With r2SCAN+rVV10, we obtain for TlIBr4 (space group C2/c, No. 15) an energy above hull of 45 meV/atom, a cohesive energy of 1.99 eV/atom, a density of 4.55 g/cm³ and a formation energy with spin-orbit coupling of -0.353 eV/atom.